ErBi₂O₄I in P4/mmm, I_Bi⁰ defect, 32-atom supercell / r²SCAN / total spin moment per cell: 12 Bohr magnetons / maximum spin magnetic moment on a single atom: 2.952 Bohr magnetons
half-Heusler MnRhSb (110), 4.2 Å slab / PBEsol+DMFT / long-time d-shell moment in the paramagnet (maximum over sites): 4.039 Bohr magnetons / largest instantaneous d-shell magnetic moment: 4.118 Bohr magnetons
BaAu₂ (110) in I4₁/amd, 7.8 Å slab / GGA-PBEsol / work function φ: 2.91 eV
IrRhZnSi in F-43m / PET-MAD-S 1.6 (machine-learned potential) / lowest zone-center optical phonon frequency (negative if imaginary): 171.1 cm⁻¹
SrAu₂AgGe, (010) slab, thickness ≈ 9 Å, indexed as {100} in the underlying tetragonal cell, Pb substituted for the outermost Ge / HSE / density of states within about 0.2 eV of the Fermi energy: 0.418 states/eV per atom
Sc2Rh5GaB2 in P4/mbm, Al substituting for B, 1 in 8 / GGA-PBEsol / density of states within about 0.4 eV of the Fermi energy: 0.313 states/eV per atom
BaBe₂ZnB₂O₆F₂ in P3̄, Vac_F⁰ defect, 42-atom cell, μi = μi(pure element) / GGA-PBEsol / E_f: 6.50 eV
MgRhSb in F4̄3m / r²SCAN+SOC / density of states within about 0.2 eV of the Fermi energy: 0.560 states/eV per atom / avg. Fermi velocity vF: 7.413 10⁵ m/s
PdAg₂F₅ in P1̄, Vac_F⁰ defect (site 3 of 3), 32-atom supercell / r²SCAN / average outward displacement of the defect's nearest neighbors: -0.311 Å / maximum host-atom displacement Δr_max: 0.710 Å
CaHI in P4/nmm / rev-vdW-DF2 / computed bandgap energy: 3.08 eV
Ba₂ZnSi₂O₇ in C2/c, H_O defect (site 4 of 4), 1 out of 14 / AM05 / total spin moment per cell: 1 Bohr magnetons / maximum spin magnetic moment on a single atom: 0.314 Bohr magnetons
Ag₂SnSe₂Te in Cm, Bi_Te defect, 1 out of 6 / HSE (remark: doubtful: it includes the strain energy of another functional's geometry) / energy of substitution: 1.24 eV
Ti₃TaW₄ (100) in Cmm2, 4.7 Å slab / HISS / density of states within about 0.2 eV of the Fermi energy: 0.517 states/eV per atom
Ba₈Rh₃Ag in R3̄m, Ag_Rh⁰ defect, 24-atom cell, μi = μi(pure element) / GGA-PBEsol / E_f: -0.01 eV
Ta₂Se in P4/nmm, Zr_Ta defect (14-fold site), 1 out of 16 / MACE-MPA-0 (machine-learned potential) (remark: doubtful: it includes the strain energy of another functional's geometry) / energy of substitution: 0.35 eV
YBr₃ in R3̄ / HSE06+D3(BJ) (remark: doubtful) / conduction-band effective mass: 1.57 mₑ
Sc₅SbAs₃S in Imm2 / MACE-MPA-0 (machine-learned potential) / volume per atom: 21.1 Å³ per atom
BSe, Al_B defect in a sheet, 1 out of 32 / HSE / VBM depth below vacuum: 6.11 eV
ordered Mg₀.₁₂₅Cd₀.₈₇₅O in P3m1, Au_Cd defect (site 2 of 3), 1 out of 21 / GGA-PBEsol / energy of substitution: 3.21 eV
BaSrCaFeO6 in F-43m / MS-B86bl / density of states within about 0.4 eV of the Fermi energy: 0.373 states/eV per atom / spin polarisation in the vicinity of the Fermi level: -85.69 % / maximum spin magnetic moment on a single atom: 2.306 Bohr magnetons
Hg₂Zn₂S₃Se (010) in Cm, 10.0 Å slab / TM / CBM depth below vacuum: 4.35 eV
Ti₉FeAu₁₇ in I4mm / OFR2 / density of states within about 0.4 eV of the Fermi energy: 0.543 states/eV per atom
BaHfAs₂ (112̄0) in R3̄m, 8.0 Å slab / HSE (remark: doubtful: it includes the strain energy of another functional's geometry) / surface energy per unit area: 0.73 J/m^2
ordered W₀.₇₅Mo₀.₂₅C in P6̄m2, Vac_C⁰ defect (next to 3 Mo and 3 W), 32-atom supercell / r²SCAN / average outward displacement of the defect's nearest neighbors: 0.015 Å / maximum host-atom displacement Δr_max: 0.031 Å
Ge₆SnSe₈ in R3̄ / rVV10 / lowest zone-center optical phonon frequency (negative if imaginary): 44.16 cm⁻¹
BaLaAu₄ in I4̄m2 / r²SCAN / ΔHf: -0.78 eV atom⁻¹
BaPdTe in I4₁md / PET-OMat-S (machine-learned potential) / elastic stiffness constant C44: 17.30 GPa / Poisson's ratio (Voigt–Reuss–Hill average): 0.328 / polycrystalline longitudinal sound velocity: 3.387 km s⁻¹ / isotropic aggregate VS: 1.712 km s⁻¹ / Debye temperature from elastic constants: 183.5 K
rock-salt GaN in Fm3̄m, Cr_Ga defect, 1 out of 27 / AM05 / total spin moment per cell: 3 Bohr magnetons / maximum spin magnetic moment on a single atom: 2.825 Bohr magnetons
Au₂GaSn₂ in Cmc2₁, Cd_Ga defect, 1 out of 6 / HSE / density of states within about 0.4 eV of the Fermi energy: 0.270 states/eV per atom
LuO₂ in C2/m, Sc_Lu defect, 1 out of 8 / r²SCAN / energy of substitution: 0.28 eV
tau-Co₂₀Al₃B₆, S_B defect, 1 out of 6 / LDA / density of states within about 0.4 eV of the Fermi energy: 1.091 states/eV per atom / spin polarisation in the vicinity of the Fermi level: -38.79 % / total spin moment per cell: 15.2 Bohr magnetons / maximum spin magnetic moment on a single atom: 1.137 Bohr magnetons
Cs₂CrF₆ (110) in Fm3̄m, 12.6 Å slab / r²SCAN+rVV10 / computed bandgap energy: 0.45 eV